crystal, system, theory, remark, result
2×1 H/Ge(001) surface with one P atom dimerized with the first atom, "reaction H* + H* → H2(g) (recombinative desorption) at neighbouring atoms of two dimers in one row (Ge-H and Ge-H), P with no H attached, in-plane cell area 2.56 nm2", rev-vdW-DF2//r2SCAN+rVV10, r2SCAN+rVV10 missed its lab check on barriers, ΔE‡ 1.33 eV; activation energy of the reverse reaction starting from the adsorbed products 0.34 eV
α-AlF3(01-12) at its sixfold site, "ligand transfer F* + SiCl3(CH3) → Cl* + SiFCl2(CH3), which hands Cl to a top Al atom (originally bonded to 6 F), 1.92 nm² cell", ωB97M-V//r2SCAN+rVV10, r2SCAN+rVV10 missed its lab check on barriers; a higher saddle may lie on the way; the barrier may be largely the molecule's release from another site; the saddle may be that of another motion, "activation energy from the adsorbed state 0.63 eV; energy of the transition state relative to the isolated reactants -0.21 eV; E_a,rev (from the adsorbed products) 1.26 eV; overall activation barrier including product desorption (maximum energy increase from any state to a subsequent one) 1.28 eV"
H-terminated Si(110) except at the reaction site, "reaction H2O(g) → OH* + H* (dissociative adsorption) at two top atoms that surface each other across a trough (bare Si and bare Si), A = 1.25 nm² per surface cell", r2SCAN+rVV10, this method missed its lab check on barriers; no saddle was found, activation energy from the start of the reaction path 0.00 eV
"BPSG (Si28B6P4O75 model, Si:B:P = 14:3:2)", "reaction B-O + H2O → B-OH + H-O of one molecule with one B-O bond, reaction at the bond whose TS lies lowest of those examined", r2SCAN on r2SCAN+rVV10 geometries, "barely checked against measurements; the glass is a bond-switching model; probably about 0.2 eV too low, to judge by coupled cluster on molecules", ΔE‡ relative to the molecule's lowest minimum beside the bond 0.83 eV
amorphous Al2O3 film surface with an areal OH density of 7.2/nm², "reaction HfCpCl3 → Hf(C5H5)Cl2* + Cl* (with one of the surface's OH pulled off it and onto the Hf in the product's settled form; HfCpCl3 = trichloro(cyclopentadienyl)hafnium), A = 1.11 nm² per cell", optB88-vdW//r2SCAN+rVV10, r2SCAN+rVV10 missed its lab check on barriers; includes a surface proton's move; one patch of a glass that a learned potential made; other bonds change too; the saddle may be that of another motion; the slab has a lower form, activation barrier from the adsorbed state 0.95 eV
"hydroxylated monoclinic HfO2(001), with 7.6 bridging OH per nm²", "reaction O-H* + ZrCl4 → O-ZrCl3* + HCl (first ligand exchange), in-plane supercell area of 1.06 nm²", r2SCAN+rVV10, this method missed its lab check on barriers; a higher saddle may lie on the way; a lower path may exist, "activation energy from the adsorbed state 1.25 eV; ΔE‡ relative to separated reactants -1.63 eV; E_a,rev (from adsorbed products) 0.54 eV; overall E_a (max. rise from any state to a later state, incl. desorption) 1.37 eV"
H-terminated Si0.5Ge0.5(100)-(2×1) with one H per dimer atom, "reaction Si-H* + SiH(NMe2)3 → Si-SiH(NMe2)2* + HNMe2 (ligand exchange on a hydrogen-ended surface), A = 1.22 nm² per surface cell", rev-vdW-DF2//r2SCAN+rVV10, not checked against measurements; one random arrangement of the alloy, activation energy from the adsorbed state 1.10 eV; apparent activation energy (TS relative to the separated reactants) 0.55 eV; activation energy of the reverse reaction starting from the adsorbed products 0.28 eV
otherwise Cl-terminated Ge(001)-(2×1), "reaction SiH2Cl2(g) → SiH2Cl* + Cl* (dissociative adsorption) at the two atoms of one dimer (bare Ge and bare Ge), A = 2.56 nm² per surface cell", HSE06-D3(BJ)//r2SCAN+rVV10 with a ωB97M-V cluster correction, r2SCAN+rVV10 missed its lab check on barriers, "activation energy from the adsorbed state 0.81 eV; apparent activation energy (TS relative to the separated reactants) -0.04 eV; reverse barrier 1.44 eV; overall activation energy, largest rise from any state to a later one 0.81 eV"
amorphous SiO2 with 4.1 OH per nm², "reaction C4H10O3P* + H* → BuPO3H2 at a full inhibitor layer of butylphosphonic acid (bound by BuPO3H2 + OH* → PC4H10O3* + H2O; 3.4 per nm²), 1.45 nm² cell", rev-vdW-DF2//r2SCAN+rVV10, r2SCAN+rVV10 missed its lab check on layers' densities and losses; one patch of a glass that a learned potential made; the slab has a lower form, energy barrier to reaction 2.06 eV
H-covered GaN(0001), "reaction H* + H* → H2(g) (recombinative desorption) at two neighbouring top atoms (Ga-H and Ga-H), H on three top atoms in four, 1.05 nm² cell", RPBE//r2SCAN+rVV10, r2SCAN+rVV10 missed its lab check on barriers, ΔE‡ 2.34 eV; activation energy of the reverse reaction starting from the adsorbed products 0.30 eV
H-covered GaN(0001) surface, "reaction H* + H* → H2(g) (recombinative desorption) at two neighbouring top atoms (In-H and Ga-H), 75% H coverage of the top-layer atoms, lateral cell area 1.05 nm²", ωB97M-V//r2SCAN+rVV10, r2SCAN+rVV10 missed its lab check on barriers, ΔE‡ 1.82 eV; activation energy of the reverse reaction starting from the adsorbed products 0.30 eV; effective energy barrier including the desorption step (largest climb from any state to any later state) 1.82 eV
clean (10-10) face of GaN, "reaction Al (adatom) + Ga (top layer) → Al (top layer) + Ga (adatom) (an adatom's exchange into the top layer), A = 1.32 nm² per surface cell", rev-vdW-DF2//r2SCAN+rVV10, not checked against measurements, ΔE‡ 1.03 eV; reverse barrier 2.75 eV
"bare WC(0001), ending in W", "reaction Ru(EtCp)2 → C14H17Ru* + H* (by C-H scission; Ru(EtCp)2 = bis(ethylcyclopentadienyl)ruthenium) at a full inhibitor layer of aniline (bound by aniline → C6H6N* + ½ H2; 3.4 per nm²), less one molecule per cell,, A = 0.88 nm² per cell", optB88-vdW//r2SCAN+rVV10, not checked against measurements; crowded by its periodic images, activation barrier from the adsorbed state 0.80 eV
amorphous TiO2 with 4.1 OH per nm², "reaction Ru(chd)(CO)3 → Ru(chd)(CO)2* + CO (Ru(chd)(CO)3 = tricarbonyl(1,3-cyclohexadiene)ruthenium), 1.46 nm² cell", HSE06-D3(BJ)//r2SCAN+rVV10, r2SCAN+rVV10 missed its lab check on barriers; a lower path may exist; one patch of a glass that a learned potential made, activation barrier from the adsorbed state 1.85 eV; apparent barrier (transition state vs. separated reactants) 0.73 eV
Mo(110) with a terrace F coverage of 0.9 nm⁻², "etch step *MoOF + *F → MoOF2(g) (the Mo is an adatom, and takes F from the terrace), surface area of 1.12 nm² per cell", RPBE//r2SCAN+rVV10, not checked against measurements, "kinetic barrier 0.66 eV; E_a,rev (from the adsorbed products) 0.35 eV"
"amorphous Si2N2O with 1.7 NH2, 3.4 OH and 3.4 NH per nm²", "reaction MoF6 → MoF5* + F* (opening one of the surface's Si-N bonds), 1.18 nm² cell", optB88-vdW//r2SCAN+rVV10, r2SCAN+rVV10 missed its lab check on barriers; a higher saddle may lie on the way; includes a surface proton's move; its edge-sharing tetrahedra may be unusually reactive; one patch of a glass that a learned potential made; the slab has a lower form, activation barrier from the adsorbed state 1.50 eV
Cl-terminated Ge(001)-(2×1), "reaction H2(g) + Cl* → H* + HCl(g) (exchange with a surface group; the two bonds swap partners) at a surface Sn atom next to Ge, A = 2.56 nm² per surface cell", rev-vdW-DF2//r2SCAN+rVV10, not checked against measurements, activation energy from the adsorbed state 1.57 eV; apparent activation energy (TS relative to the separated reactants) 1.54 eV; activation energy of the reverse reaction starting from the adsorbed products 1.01 eV; effective energy barrier including the desorption step (largest climb from any state to any later state) 1.57 eV
"OH/NH-terminated β-Si3N4(0001) (6.0 OH/nm², 6.0 NH/nm²)", "etch step (*N)2(*NH)SiF + HCl(g) → (*N)(*NH)SiClF + *NH (HCl breaking the Si-N back bond (to *N)), simulation cell of 1.50 nm²", rev-vdW-DF2//r2SCAN+rVV10, "r2SCAN+rVV10 missed its lab check on barriers; the surface is metastable, as it has a lower form", activation energy from the adsorbed state 1.55 eV; E(TS) − E(separated reactants) 1.27 eV; reverse barrier from an intermediate 0.14 eV; overall activation energy (maximum energy increase from any state to any subsequent state) 1.55 eV
Ta(110) with a terrace Cl coverage of 4.9 nm⁻², "etch step *TaCl3 + *Cl → TaCl4(g) (the Ta is an adatom, and takes Cl from the terrace), surface area of 1.23 nm² per cell", rev-vdW-DF2//r2SCAN+rVV10, not checked against measurements; a higher saddle may lie on the way, kinetic barrier 0.42 eV
(111) face of TiN with a complete fluorine adlayer in the bulk-continuation nitrogen sites, "reaction F* + BuSH → SBu* + HF (BuSH = butanethiol), A = 0.93 nm² per cell", r2SCAN+rVV10, this method missed its lab check on barriers, activation barrier from the adsorbed state 1.41 eV; apparent barrier (transition state vs. separated reactants) 0.96 eV
Ru(0001) with a 0.25 ML p(2×2) O overlayer in hcp hollow sites, "reaction Pt(MeCp)Me3 → C9H15Pt* + H* (dissociative adsorption), A = 1.01 nm² per surface cell", RPBE//r2SCAN+rVV10, r2SCAN+rVV10 missed its lab check on barriers, "activation energy from the adsorbed state 1.47 eV; apparent activation energy (TS relative to the separated reactants) 1.83 eV; reverse barrier 0.09 eV; overall activation energy, largest rise from any state to a later one 1.83 eV"
hydroxylated rutile SnO2(110) with terminal OH at 4.7 nm⁻² and bridging OH at 4.7 nm⁻², "reaction O-H* + SnI4 → O-SnI3* + HI (first ligand exchange), A = 1.29 nm² per surface cell", RPBE//r2SCAN+rVV10, r2SCAN+rVV10 missed its lab check on barriers; a higher saddle may lie on the way; no saddle was found; other bonds change too; sensitive to the slab's thickness, activation energy from the adsorbed state 1.46 eV
hydroxylated monoclinic ZrO2(-111) facet bearing 4.5 bridging OH groups per square nanometer, "reaction MoCp2H2 → MoH(C5H5)2* + H* (MoCp2H2 = bis(cyclopentadienyl)dihydridomolybdenum), A = 1.33 nm² per cell", HSE06-D3(BJ)//r2SCAN+rVV10, r2SCAN+rVV10 missed its lab check on barriers; includes a rearrangement of the surface, activation barrier from the adsorbed state 2.46 eV
hydroxylated hexagonal La2O3(0001) at a coverage of 10.0 OH per nm², "reaction O-H* + O-Hf(NEtMe)3* → (O)2Hf(NEtMe)2* + HNEtMe (later ligand exchange; following O-H* + Hf(NEtMe)4 → O-Hf(NEtMe)3* + HNEtMe; the grafted Hf is bonded to one O and one OH of the surface), A = 1.20 nm² per surface cell", RPBE//r2SCAN+rVV10, r2SCAN+rVV10 missed its lab check on barriers, ΔE‡ 0.47 eV; activation energy of the reverse reaction starting from the adsorbed products 0.82 eV; effective energy barrier including the desorption step (largest climb from any state to any later state) 0.47 eV